First-principles data

[r2SCAN meta-GGA] Cl substituting for Si at the (110) twin boundary in MnP-type NiSi, substituting on the most compressed Si site, one solute atom per 0.68 nm² (remark: not checked against measurements): E_seg relative to a substitutional site in bulk NiSi (negative if bound) = -0.16 eV